Task: estimate the GGA-PBEsol result for Cd$_{2}$Li$_{2}$TlRbTe$_{4}$ (space group C222, no. 21).
Answer: conduction-band effective mass 0.35 m_0

Task: estimate the r2SCAN+D3(BJ)-ATM result for C$_{18}$H$_{10}$Cl$_{2}$O$_{2}$S$_{2}$ (space group P$\bar{1}$, no. 2) (remark: doubtful).
Answer: conduction-band effective mass 5.65 m_0

Q: What does GGA-PBEsol give for sodium selenate (space group Cmcm, no. 63)?
A: The conduction-band effective mass is 0.55 m_0.

Task: estimate the GGA-PBEsol result for Al$_{3}$InAs$_{2}$P$_{2}$ (space group P3m1, no. 156) (uniaxial [11$\bar{2}$0] strain of -0.5%) (remark: doubtful).
Answer: conduction-band effective mass 0.36 m_0

Q: What does rVV10 give for C$_{7}$H$_{9}$NO$_{2}$S (space group P1, no. 1) (remark: doubtful: the cell isn't fully relaxed)?
A: The conduction-band effective mass is 1.87 m_0.

Q: What does SCAN+rVV10 give for MoBa$_{3}$O$_{6}$ (space group C2/m, no. 12)?
A: The conduction-band effective mass is 0.84 m_0.

Task: estimate the GGA-PBEsol result for HgPbS$_{2}$ (space group P3m1, no. 156) (external pressure of 2 GPa) (remark: doubtful).
Answer: conduction-band effective mass 0.34 m_0

Task: estimate the HSE06 hybrid DFT result for Pb$_{3}$MgTeS$_{2}$Se (space group P1, no. 1) (external pressure of 1.5 GPa).
Answer: conduction-band effective mass 0.26 m_0

Q: What does GGA-PBEsol give for CdZnCs$_{4}$Sb$_{2}$H$_{2}$ (space group Pm, no. 6) (under uniaxial strain of +1% in the [001] direction, other dimensions fixed)?
A: The conduction-band effective mass is 0.39 m_0.

Q: What does r2SCAN+rVV10 give for CrFCl$_{2}$ (space group Immm, no. 71) ((001)-plane biaxial strain: +1%) (remark: doubtful)?
A: The conduction-band effective mass is 1.19 m_0.

Q: What does vdW-DF give for zinc metasilicate (space group R3c, no. 161)?
A: The conduction-band effective mass is 0.31 m_0.

Q: What does mTASK give for Pb2Sn2SeS3 (space group I4/mmm) (remark: doubtful: the gap is so narrow that the bands may be inverted)?
A: The conduction-band effective mass is 0.10 m_0.

Q: What does r2SCAN meta-GGA give for NbScLu$_{2}$O$_{7}$ (space group Cmcm, no. 63) (remark: doubtful)?
A: The conduction-band effective mass is 1.93 m_0.

Task: estimate the SOGGA11 result for CdRb$_{2}$GeSe$_{4}$ (space group I$\bar{4}$, no. 82) (+4.5% [100]/[001] shear strain).
Answer: conduction-band effective mass 0.70 m_0

Q: What does SG4 give for Cu$_{4}$Y$_{4}$Se$_{3}$STe$_{4}$ (space group Pm, no. 6) (remark: doubtful)?
A: The conduction-band effective mass is 0.66 m_0.

Task: estimate the HSE06+D3 result for SiCl3 (space group R-3) (-0.8% biaxial strain in the (0001) plane).
Answer: conduction-band effective mass 1.60 m_0

Task: estimate the r2SCAN meta-GGA result for AgRb$_{5}$O$_{2}$Te (space group P4/mmm, no. 123).
Answer: conduction-band effective mass 0.60 m_0

Task: estimate the HSE06+D3 result for C6H14Se5 (space group C2) (at 3 GPa).
Answer: conduction-band effective mass 0.84 m_0

Task: estimate the HSE06 hybrid DFT result for PtZnLu$_{2}$O$_{6}$ (space group C2/m, no. 12) (keeping the La$_{2}$ZnPtO$_{6}$ lattice).
Answer: conduction-band effective mass 1.44 m_0

Q: What does r2SCAN+D3(BJ) give for C6Cl4O2 (space group P21/c) (at 4.5 GPa) (remark: doubtful)?
A: The conduction-band effective mass is 2.26 m_0.

Task: estimate the DFT-LDA result for Mg3Zn4Se7 (space group R3m).
Answer: conduction-band effective mass 0.11 m_0

Task: estimate the rev-vdW-DF2 result for PbLa$_{2}$I$_{2}$ (space group R$\bar{3}$m, no. 166) (under biaxial strain of +1% in the (001) plane, other dimensions fixed).
Answer: conduction-band effective mass 0.36 m_0

Task: estimate the HSE06 hybrid DFT result for AgBC$_{4}$PN$_{3}$ (space group R3m, no. 160) (uniaxial [11$\bar{2}$0] strain of +1.2%).
Answer: conduction-band effective mass 3.18 m_0

Task: estimate the GGA-PBEsol result for WSnO$_{5}$ (space group C2, no. 5) (under uniaxial strain of +3% in the [010] direction, other dimensions fixed) (remark: doubtful).
Answer: conduction-band effective mass 1.37 m_0

Task: estimate the r2SCAN+D3(BJ) result for ZrTeFI (space group R3m) (on the lattice of ZrTeHI).
Answer: conduction-band effective mass 0.49 m_0

Task: estimate the GGA-PBEsol result for VTaNa$_{2}$S$_{4}$ (space group P$\bar{6}$, no. 174).
Answer: conduction-band effective mass 0.68 m_0

Task: estimate the r2SCAN+D3(BJ) result for dehydroxylated pyrophyllite (Al$_{2}$Si$_{4}$O$_{11}$).
Answer: conduction-band effective mass 0.51 m_0

Task: estimate the HISS result for CuV2O6 (space group P-1) (-2% uniaxial strain along [001]).
Answer: conduction-band effective mass 2.35 m_0

Q: What does SG4 give for β-cristobalite silica (space group I$\bar{4}$2d, no. 122) (+6.75% [100]/[001] shear strain)?
A: The conduction-band effective mass is 0.56 m_0.
Measurements on SiO2 (amorphous) find an electron mass of 0.5 m_e (film, tunnelling effective mass, thermally grown thin oxide, Fowler-Nordheim tunnelling).

Task: estimate the GGA-PBEsol result for Sr2SnTiO6 (space group P4/mmm) (remark: doubtful).
Answer: conduction-band effective mass 0.64 m_0

Q: What does DFT-LDA give for AlInSc$_{3}$N$_{5}$ (space group R3m, no. 160)?
A: The conduction-band effective mass is 0.44 m_0.

Task: estimate the r2SCAN meta-GGA result for Zn$_{5}$PbTe$_{6}$ (space group P3m1, no. 156).
Answer: conduction-band effective mass 0.68 m_0